Computed values

| Compound | Symmetry | Case | Method | Remark | Result |
|---|---|---|---|---|---|
| Ni₄Ru | Immm | (0 0 1)-oriented surface, 6.2 Å slab | SevenNet-0 (machine-learned potential) | - | specific surface energy 2.1 J/m^2 |
| Al₅GaN₄P₂ | Cm | neutral V(P) center (site 2 of 2), 24-atom simulation cell, with respect to the elemental phases | DFT (LDA) | doubtful: it includes the strain energy of another functional's geometry | defect formation enthalpy ΔHf 2.6 eV |